Simulation summary

a free-standing (111) film of 4 cation layers cut from brookite (Pbca) TiO2, indexed on a 9.2 × 5.4 × 5.1 Å cell, with 4 H2O taken up on each face per 74 Å² cell by r2SCAN+rVV10 (remark: not checked against measurements) => mean bond length of O bound to 2 cations (at the surface) 1.84 Å, mean Bader charge of O bound to 2 cations (at the surface) -1.10 e, mean bond length of O bound to 3 cations (at the surface) 1.96 Å, mean Bader charge of O bound to 3 cations (at the surface) -1.18 e, mean bond length of OH bound to 1 cation (at the surface) 1.93 Å, mean Bader charge of OH bound to 1 cation (at the surface) -0.61 e
amorphous In-Zn oxide (In:Zn = 5:1), O atom (bonded to 3 In; 2.98 Å from the defect) at interstitial H (charge -1; as H on metal; nearest metals In at 1.9 Å, In at 2.0 Å, In at 2.9 Å, Zn at 3.1 Å and Zn at 3.4 Å) by LAK on r2SCAN geometries (remark: such values missed their lab check; a learned potential made the glass; usually not the lowest form at this charge) => quadrupole coupling C_Q of ¹⁷O 4.91 MHz
α-Al2O3 (space group R-3c), vacancy of O next to a vacancy of O, net spin 0 μB at charge +2 and 1 μB at charge +1 by HSE06 (remark: such barriers missed their lab check, and real ones can be far lower) => classical capture barrier from the configuration-coordinate curves (electron capture at charge +2) 2.46 eV, Marcus capture barrier (electron capture at charge +2) 2.29 eV, classical capture barrier from the configuration-coordinate curves (hole capture at charge +1) 1.60 eV, Marcus capture barrier (hole capture at charge +1) 1.53 eV
Zr2Si (dizirconium silicide) (space group I4/mcm), 0.2 atomic percent excess zirconium by r2SCAN + transition-state theory with r2SCAN vibrations (remark: this method missed its lab check on diffusion in compounds; a lower path may exist) => prefactor of the net-transport (not tracer) diffusivity of Zr (in the basal plane) 0.1 cm²/s
Pca2₁ Hf0.25Zr0.75O2 with 3.12% Mg on cation sites, compensated by vacancies on 1.56% of O sites, fully relaxed Zr24Hf7MgO63 supercell, one special quasi-random structure by r2SCAN+rVV10 => mean Bader charge of Mg 1.77 e, mean Bader charge of Zr 2.69 e, mean Bader charge of Hf 2.73 e, mean Bader charge of O -1.35 e
amorphous indium gallium oxide with an atomic In:Ga ratio of 2:1, In atom (bonded to 5 O at 2.11 to 2.24 Å), defect-free, melt-quenched sample 3 by r2SCAN with semicore states (remark: such values missed their lab check, which had only other elements; a learned potential made the glass) => quadrupole coupling C_Q of ¹¹⁵In 160 MHz
Ru(0001) surface with a 1/4 ML p(2×2) oxygen adlayer in hcp hollow sites, C atom (bonded to H and C, and to 2 Ru of the surface; one of 2 alike) of intact adsorbed C2H2, coverage 0.99 × 10¹⁴ cm⁻² by r2SCAN ΔSCF on r2SCAN+rVV10 geometries => core-level C 1s binding energy (from the Fermi level, calibrated to one measured line) 283.39 eV
IrSi (iridium monosilicide) (space group Pnma), vacancy-assisted Pd migration, Si-site species + V_Si pair, cell setting with b < a < c by RPBE on r2SCAN geometries (remark: not checked against measurements; an upper bound; activation energies built on it missed their lab check) => migration barrier (along [010]) 0.75 eV, upper bound on the migration barrier (in all three dimensions) 1.83 eV, top of the highest hop in which the guest moves (above the lowest guest-vacancy pair) 0.16 eV
NH-decorated O vacancy near the interface of amorphous Al2O3 on a MoS2 monolayer, in the amorphous Al2O3, 1.5 Å away from interface 1 by TASK (remark: one site in one model; shallow levels aren't counted) => stable charge across the gap of monolayer MoS2 0.00 e
β phase of the clean AlAs(001)-c(4×4) surface, reaction H2(g) → H* + H* (dissociative adsorption) at the two atoms of one dimer (bare As and bare As), at the center dimer of a dimer block, 1.28 nm² supercell by rev-vdW-DF2//r2SCAN+rVV10 (remark: r2SCAN+rVV10 missed its lab check on barriers; other bonds change too) => reverse barrier 0.80 eV
Si0.5Ge0.5(100), with OH on each dimer's Si and H on its Ge, on alternate sides of the row, band of the O-H stretch of hydrogen-bonded OH bonded to Si (2 modes per cell) at the reacting site after the step O-H* + MoO2Cl2 → O-MoO2Cl* + HCl, 1.2 nm² cell by PBEsol (remark: one random arrangement of the alloy; the product may have lower forms) => mean length of the stretching bonds 0.982 Å
hydroxylated monoclinic HfO2(-111), with 2.3 terminal OH and 2.3 bridging OH per nm², surface O atom (bonded to 2 Hf, and to Si of the adsorbate; 0.6 Å below the adsorbate-free surface's top heavy atom) beside reacted SiI4 (split into I3Si (on Hf and O) and I (on Hf)), coverage 0.76 per nm² by r2SCAN on r2SCAN+rVV10 geometries (remark: other products may be lower) => Bader charge of O (ground state) -1.51 e, Bader charge of O (with the core hole, counting its charge) -0.90 e